Computed values

Task: estimate the HISS result for a Br_O center (site 1 of 3) in silica in C2/c (dopant: Br, 8.33%).
Answer: calculated E_LUMO − E_HOMO 3.214 eV, total magnetization of the cell 1 μB and largest single-site spin moment (m_max) 0.144 μB

Task: estimate the HSE result for a Bi_Sb center (site 2 of 2) in Mg2NaCsSb2 in P4mm (1 in every 8 substituted).
Answer: calculated widest band gap in the vicinity of the Fermi level 1.317 eV and calculated E_LUMO − E_HOMO 1.317 eV

Q: What does GGA-PBEsol give for the orthorhombic perovskite OsNaO3(100) surface (10.7 Å thick)?
A: The surface formation energy is 1.18 J/m2.

Task: estimate the SevenNet-0 (machine-learned potential) result for ordered MnAl2.5Ga0.5 in Cmmm.
Answer: E_form -0.19 eV per atom

Q: What does MACE-MPA-0 (machine-learned potential) give for CuNi4 in I4/mmm?
A: The bulk modulus K is 188 GPa.

Task: estimate the HSE result for VHfO4 in P21/c (remark: doubtful: it includes the strain energy of another functional's geometry).
Answer: E_form -3.03 eV per atom

Q: What does r²SCAN give for an I_Se center in InNi5Se in P4/mmm (1 in every 4 substituted)?
A: The density of states within about 0.4 eV of the Fermi energy is 0.640 states/eV per atom.

Task: estimate the vdW-DF-C09 result for AlCu3 in P63/mmc.
Answer: volume per atom 12.1 Å^3/atom

Q: What does r²SCAN+rVV10 give for Al3Ni2Ru2Ti in Amm2?
A: The E_form is -0.73 eV per atom.

Task: estimate the TM result for the CuAu2Ca2(100) surface in Immm (6.3 Å thick) (remark: doubtful).
Answer: density of states within about 0.2 eV of the Fermi energy 0.601 states/eV per atom

Task: estimate the r²SCAN result for a Sn_Ge center (site 2 of 3) in Ge3Zr2TiO9 in P3 (1 in every 9 substituted).
Answer: substitution energy E_sub -0.43 eV

Q: What does GGA-PBEsol give for Ga3In3Cu2P4S4 in I222?
A: The volume per atom is 21.0 Å^3/atom.

Q: What does HISS give for the InBa2O3Cl(100) surface in P4/nmm (6.3 Å thick)?
A: The ionization potential (IP) is 5.76 eV.

Task: estimate the HSE12s result for a v_Sb⁰ center in BiTi2Sc2Sb in I4mm (cell size N_atoms = 30).
Answer: density of states within about 0.4 eV of the Fermi energy 0.897 states/eV per atom

Task: estimate the vdW-DF-cx result for a La_Ba center in Ga3Au4Ba2Sb in C222 (1 in every 6 substituted) (remark: doubtful: it includes the strain energy of another functional's geometry).
Answer: substitution energy E_sub 0.10 eV

Task: estimate the HSEsol result for the AlGa2Zr6(10-10) surface in P-62m (13.0 Å thick).
Answer: calculated band gap 0.00 eV